r2SCAN gives RbBa2AcF8 in I-4m2 a calculated minimum vertical gap between the valence and conduction bands of 7.30 eV and a calculated electronic band gap E_g with SOC included of 7.19 eV.